We ran DFT-r2SCAN on La2Hf2O5Se2 (I4/mmm) (remark: without LO-TO splitting) and found that its highest Γ-point phonon frequency is 864 cm^-1. We ran SevenNet-0+D3(BJ) (machine-learned potential) on PbCd3Se3S (No. 8) and found that its volume per atom is 30 A^3/atom. We ran DFT-HSE06 on PbSiGe6 (I-4) (+3% biaxial strain in the (001) plane) and found that its volume per atom is 25 A^3/atom. When Ca3Fe2CuO6 (C2/m) is calculated with DFT-r2SCAN, the theoretical band-gap energy is 0.0 eV. We ran DFT-HSE06 on TaCu2In intermetallic (No. 225) (+3% biaxial strain in the (110) plane, other dimensions held) and found that its density of states N(E) averaged over approximately EF ± 0.2 eV is 0.383 states/eV per atom, its average Fermi velocity is 4.450 10⁵ m/s, its strain-induced change in total energy is 27.15 meV per atom and its avg. in-plane stress (+ = tension) is 8.653 GPa. We ran B1WC on CdHg2ZnTeS3 (No. 38) (+4.5% shear strain between [010] and [001]) and found that its theoretical band-gap energy is 0.8 eV. We ran DFT-r2SCAN on Al3GaAs2Sb2 (No. 5) and found that its me* is 0.17 m_e. When PdAuZn intermetallic (No. 8) (-0.75% biaxial strain in the (001) plane) is calculated with HSEsol, the volume per atom is 15 A^3/atom. We ran DFT-PBEsol on CaPdCuZn intermetallic (No. 160) and found that its stiffness matrix element C13 is 24.09 GPa, its stiffness matrix element C33 is 72.01 GPa, its stiffness matrix element C44 is 17.33 GPa, its direction-averaged Drude plasma frequency is 6.262 eV, its Drude ħω_p (ab-plane component) is 6.914 eV and its Drude ħω_p (c-axis component) is 4.693 eV. We ran rSCAN on AuPS2 (No. 8) and found that its theoretical band-gap energy is 0.6 eV. We ran DD-RSH-CAM on Ba2LuO3Cl (No. 129) and found that its theoretical lowest direct band-gap energy E_dir is 6.492 eV. We ran DFT-r2SCAN on MgAu4Sn intermetallic (No. 216) and found that its ΔEf is -0.1 eV atom⁻¹.